First-principles data

When Na6GeTe (P-6m2) is calculated with PET-OMat-S (machine-learned potential), the bulk modulus is 16 GPa.
We ran DFT-r2SCAN on S (P3121, no. 152) and found that its bulk modulus is 13 GPa. As measured, S (orthorhombic, Fddd) has a bulk modulus of 7.61 GPa.
When In2Al2As3Sb (Pm) is calculated with DFT-r2SCAN, the bulk modulus is 61 GPa.
We ran MACE-MPA-0 (machine-learned potential) on ordered PbHf0.5Ti0.5O3 (P4/mmm, no. 123) and found that its bulk modulus is 173 GPa.